We ran LDA on potassium thallium lead chloride (KTlPb2Cl6) (R3) (+3% equibiaxial strain in (10-10)) and found that its strain energy Es is 2.104 meV per atom and its ⟨σ∥⟩ (tension positive) is 0.416 GPa.

We ran GFN1-xTB (tight binding) on Ga2AlP2As (I-4m2) (-2.25% biaxial strain in the (001) plane, other dimensions held) and found that its strain energy Es is 10.96 meV per atom and its ⟨σ∥⟩ (tension positive) is -3.707 GPa.

When LaInTe2 (R3m) (+1% uniaxial strain along [11-20]) is calculated with r2SCAN, the strain energy Es is 0.370 meV per atom and the σ (uniaxial, tension positive) is 0.308 GPa.

We ran HSE06 on hcp Ru (P63/mmc) (-1.5% uniaxial strain along [0001]) (remark: doubtful) and found that its strain energy Es is 6.935 meV per atom.

When CdInAlSe3Te (P1) (+3.6% strain applied along the [100] axis) is calculated with PET-OMat-S (machine-learned potential), the strain energy Es is 3.254 meV per atom and the σ (uniaxial, tension positive) is 0.983 GPa.

We ran MACE-MPA-0 (machine-learned potential) on the Nb-Pd compound Nb2Pd3 (Immm) (-1.5% strain applied along the [010] axis) and found that its strain energy Es is 1.643 meV per atom and its σ (uniaxial, tension positive) is -2.132 GPa.

We ran PBEsol on lead diselenide (I4/mcm) (-0.75% equibiaxial strain in (001)) and found that its strain energy Es is 0.815 meV per atom and its ⟨σ∥⟩ (tension positive) is -0.609 GPa.

We ran r2SCAN on hexagonal yttrium sesquioxide (P-3m1) ([0001]–[11-20] shear strain: +1.8%) and found that its strain energy Es is 1.204 meV per atom and its shear stress τ is 1.584 GPa.

We ran r2SCAN on Al5BN6 (P31m) (+3% strain along [0001], no Poisson relaxation) and found that its strain energy Es is 10.84 meV per atom and its σ (uniaxial, tension positive) is 12.41 GPa.

We ran r2SCAN on Mg3BN3 (P4/mmm) (+3.6% shear strain between [110] and [001]) and found that its strain energy Es is 1.269 meV per atom and its shear stress τ is 1.124 GPa.

When yttrium scandium aluminum nitride (YScAl2N4) (C2/m) (+3% equibiaxial strain in (001)) is calculated with PET-OMat-S+D3(BJ) (machine-learned potential), the strain energy Es is 17.20 meV per atom and the ⟨σ∥⟩ (tension positive) is 8.514 GPa.

When Ac2Lu2Te5S (Cm) (-2.4% equibiaxial strain in (010)) is calculated with PET-MAD-S 1.6 (machine-learned potential), the strain energy Es is 12.42 meV per atom and the ⟨σ∥⟩ (tension positive) is -2.576 GPa.

When sodium gadolinium selenide (NaGdSe2) (R-3m) ((0001) in-plane biaxial strain of -2.4%, no out-of-plane cell relaxation) is calculated with PET-OMat-S (machine-learned potential), the strain energy Es is 10.71 meV per atom and the ⟨σ∥⟩ (tension positive) is -2.787 GPa.

When MoN2 (P63/mmc) (+0.8% uniaxial strain along [1-100]) is calculated with r2SCAN, the strain energy Es is 0.777 meV per atom and the σ (uniaxial, tension positive) is 3.576 GPa.

We ran MEAM (force field) on AlN (Fm-3m) (+1.2% shear strain between [110] and [001]) and found that its strain energy Es is 1.042 meV per atom and its shear stress τ is 3.253 GPa.

We ran PET-OMat-S (machine-learned potential) on beta-trisilicon tetranitride (-2% strain applied along the [0001] axis) and found that its strain energy Es is 6.452 meV per atom and its σ (uniaxial, tension positive) is -9.893 GPa.

When MgCdSe2 (P-4m2) (-3.6% biaxial strain in the (001) plane, other dimensions held) is calculated with MACE-MPA-0 (machine-learned potential), the strain energy Es is 22.99 meV per atom and the ⟨σ∥⟩ (tension positive) is -3.845 GPa.

When rutile tin(IV) oxide (P42/mnm) (+3% equibiaxial strain in (100)) is calculated with PBEsol, the strain energy Es is 16.64 meV per atom and the ⟨σ∥⟩ (tension positive) is 7.322 GPa.

When BaSrCdAs2 (Cmc21) (-3% biaxial strain in the (001) plane, other dimensions held) is calculated with r2SCAN, the strain energy Es is 21.34 meV per atom and the ⟨σ∥⟩ (tension positive) is -3.987 GPa.

We ran MACE-MPA-0 (machine-learned potential) on CaZn3SeTe3 (R3m) (+0.8% equibiaxial strain in (0001)) and found that its strain energy Es is 0.895 meV per atom and its ⟨σ∥⟩ (tension positive) is 0.563 GPa.

When scheelite-type barium tungsten oxide (+2% equibiaxial strain in (001)) is calculated with r2SCAN, the strain energy Es is 4.355 meV per atom and the ⟨σ∥⟩ (tension positive) is 2.004 GPa.

When cesium silver rhodium chloride (Cs2AgRhCl6) (P-3m1) (-2% equibiaxial strain in (10-10)) is calculated with PBEsol, the strain energy Es is 1.739 meV per atom and the ⟨σ∥⟩ (tension positive) is -0.503 GPa.

We ran LDA on Sn2PtS3Se3 (P3m1) (-2.4% strain applied along the [0001] axis) (remark: doubtful: it relaxed to a cell whose proportions differ from the given one's by over 8%) and found that its strain energy Es is 1.307 meV per atom and its σ (uniaxial, tension positive) is -0.842 GPa.

We ran r2SCAN on barium copper oxide (BaCu2O2) (I41/amd) ([100]–[001] shear strain: +1.5%) and found that its strain energy Es is 0.215 meV per atom and its shear stress τ is 0.279 GPa.

When zinc-blende BP (F-43m) (+1% uniaxial strain along [110]) is calculated with optPBE-vdW, the strain energy Es is 1.304 meV per atom and the σ (uniaxial, tension positive) is 3.600 GPa.

We ran LDA on 2H-carborundum (-1.2% strain applied along the [1-100] axis) and found that its strain energy Es is 2.341 meV per atom and its σ (uniaxial, tension positive) is -5.949 GPa.

We ran PBEsol on SiGe (Fmmm) (-1.5% biaxial strain in the (001) plane, other dimensions held) and found that its strain energy Es is 5.706 meV per atom and its ⟨σ∥⟩ (tension positive) is -2.791 GPa.

When Al4AsS3 (I4/mmm) (+2.4% strain applied along the [001] axis) is calculated with CHGNet 0.3.0 (machine-learned potential), the strain energy Es is 4.443 meV per atom and the σ (uniaxial, tension positive) is 3.158 GPa.

When R-diniobium pentoxide (+1% strain applied along the [010] axis) is calculated with r2SCAN, the strain energy Es is 0.937 meV per atom and the σ (uniaxial, tension positive) is 2.204 GPa.

We ran MS-PBEl on the Zr-Ru-Sn compound ZrRu2Sn (Fm-3m) (-1% equibiaxial strain in (001)) and found that its strain energy Es is 4.495 meV per atom and its ⟨σ∥⟩ (tension positive) is -4.085 GPa.

We ran MACE-MPA-0 (machine-learned potential) on tetragonal diplatinum silicide ([110]–[001] shear strain: +5.4%) (remark: doubtful) and found that its strain energy Es is 7.353 meV per atom and its shear stress τ is 2.778 GPa.

We ran PET-OMat-S+D3(BJ) (machine-learned potential) on rutile GeO2 (P42/mnm) (+2.25% shear strain between [001] and [110]) and found that its strain energy Es is 2.141 meV per atom and its shear stress τ is 3.140 GPa.